Calculated properties

DLPNO-CCSD(T)/CBS//B3LYP-D4 plus ωB97M-V/SMD solvation run on the aqueous cleavage of the Si-Si bond of Si(SiH3)2(OH)-SiH3 (a cluster model of silicon) by F⁻, 1 further explicit water, etchant at 1 mol/L, associative path (remark: this method missed its lab check; the change with temperature is unreliable; B3LYP-D4 and ωB97M-V disagree, so the saddle may be misplaced; with so few waters the separated reactants lie too high, so the etchant seems too reactive) finished: common logarithm of the transition-state theory (TST) rate per bond per second in 1 molar etchant at 80 °C = 6.9
ωB97M-V/C-PCM//B3LYP-D4 run on peracetic acid-mediated oxidation of the Ge–H bond of GeH(SiH3)(OH)-H (a molecular model of SiGe) in water, 3 further explicit waters, etchant at 1 mol/L, one-step oxidation (remark: this method missed its lab check; the change with temperature is unreliable; B3LYP-D4 and ωB97M-V disagree, so the saddle may be misplaced; probably too high, as this functional overestimates saddles with a long O-O bond; ωB97M-V's barriers for Ge and SiGe are far above those from measured etch rates) finished: common logarithm of the transition-state theory (TST) rate per bond per second in 1 molar etchant at 80 °C = -7.5
PBE0-D3(BJ)/SMD//B3LYP-D4 run on aqueous oxidation of the Si-Si bond of Si(OH)-Si under the dimer of a nine-atom cage cut from Si(100) and capped with H (a cluster model of silicon) by peracetic acid, 3 further explicit waters, etchant at 1 mol/L, multistep oxidation (remark: this method missed its lab check; the change with temperature is unreliable) finished: common logarithm of the transition-state theory (TST) rate per bond per second in 1 molar etchant at 80 °C = 0.4
r²SCAN-D4/SMD//B3LYP-D4 run on the aqueous cleavage of the Si-O bond of Si(OSi(OH)3)2(OH)-OSi(OH)3 (a cluster model of SiO2) by HF, 3 further explicit waters, etchant at 1 mol/L, associative path (remark: this method missed its lab check; the change with temperature is unreliable) finished: common logarithm of the transition-state theory (TST) rate per bond per second in 1 molar etchant at 80 °C = 3.2
LC-ωPBE-D3(BJ)/SMD//B3LYP-D4 run on breaking of the Si-O bond in a cluster model of SiO2, Si(OSiH3)(OH)F-OSiH3, by HF with H3O⁺ participation in the aqueous phase, 3 further explicit waters, etchant at 1 mol/L, its parts already together, associative path (remark: this method missed its lab check; the change with temperature is unreliable) finished: per-bond log10 TST rate (rate in s⁻¹) for 1 M preassociated etchant at T = 80 °C = 2.5
LC-ωPBE-D3(BJ)/SMD//B3LYP-D4 run on Si–O bond scission in Si(OSiH3)F2-OSiH3, a molecular model of SiO2, via acidic hydrolysis with H3O⁺ in water, 3 further explicit waters, etchant at 1 mol/L, associative path (remark: this method missed its lab check; the change with temperature is unreliable; probably too high, as the hydronium must stay beside the bond) finished: common logarithm of the transition-state theory (TST) rate per bond per second in 1 molar etchant at 80 °C = -1.0, common logarithm of the transition-state theory (TST) rate per bond per second in 1 molar etchant at 160 °C = -0.5
ωB97M-V/C-PCM//B3LYP-D4 run on the aqueous cleavage of the Si-F bond of Si(SiH3)3-F (a cluster model of silicon after a halogen's etch) by water (helped by F⁻), 3 further explicit waters, etchant at 1 mol/L, associative path (remark: this method missed its lab check; the change with temperature is unreliable) finished: common logarithm of the transition-state theory (TST) rate per bond per second in 1 molar etchant at 80 °C = 4.1
ωB97M-V/C-PCM//B3LYP-D4 run on reaction SiH(OSiH3)(SiH3)-SiH3 + OH⁻ (Si-Si cleavage, aqueous, Si native oxide cluster model), 3 further explicit waters, etchant at 1 mol/L, associative path (remark: this method missed its lab check; the change with temperature is unreliable; rough, as its top isn't a saddle) finished: common logarithm of the transition-state theory (TST) rate per bond per second in 1 molar etchant at 80 °C = 5.6
PBE0-D3(BJ)/SMD//B3LYP-D4 run on HF-mediated Si–O bond scission in the SiO2 model cluster SiF3-OSi(OH)F2 in water, 3 further explicit waters, etchant at 1 mol/L, associative path (remark: this method missed its lab check; the change with temperature is unreliable) finished: common logarithm of the transition-state theory (TST) rate per bond per second in 1 molar etchant at 80 °C = 7.8
r²SCAN-D4/SMD//B3LYP-D4 run on H3PO4-mediated Ga–As bond scission in the GaAs model cluster Ga(OH)2(H2O)-AsH2 in water, 4 further explicit waters, etchant at 1 mol/L, a path on which the metal first binds the new group (remark: this method missed its lab check; the change with temperature is unreliable; the metal has fewer neighbors than in many solids, so may react far more easily than its film; the metal may hold too few waters; ωB97M-V's barriers on metals are below measured ones) finished: common logarithm of the transition-state theory (TST) rate per bond per second in 1 molar etchant at 80 °C = 2.8, common logarithm of the transition-state theory (TST) rate per bond per second in 1 molar etchant at 160 °C = 4.6
PBE0-D3(BJ)/SMD//B3LYP-D4 run on oxidation of the Si-Si linkage in SiH(SiH3)F-SiH3 (a molecular model of silicon) in aqueous media with H2O2 as the oxidant, 3 further explicit waters, etchant at 1 mol/L, multistep oxidation (remark: this method missed its lab check; the change with temperature is unreliable) finished: common logarithm of the transition-state theory (TST) rate per bond per second in 1 molar etchant at 80 °C = 1.9
ωB97M-V/C-PCM//B3LYP-D4 run on scission of the germanium–oxygen bond in Ge(OH)3-OSiH3 (a molecular model for the oxide of SiGe) by H3PO4 in water, 3 further explicit waters, etchant at 1 mol/L, associative path (remark: this method missed its lab check; the change with temperature is unreliable) finished: common logarithm of the transition-state theory (TST) rate per bond per second in 1 molar etchant at 80 °C = 5.1, common logarithm of the transition-state theory (TST) rate per bond per second in 1 molar etchant at 160 °C = 4.3